{"compound": "initially bare Mo(100), after adsorbing 1.3 H per nm²", "system": "0.79 nm² cell", "method": "r2SCAN+rVV10", "remark": "from a provisional projection; r2SCAN+rVV10's magnetism here may be an artefact", "average H–Mo ICOHP of added H bonded to 2 Mo [eV]": -2.06, "average covalent bond order ICOBI between H and Mo for newly added H bonded to 2 Mo": 0.33}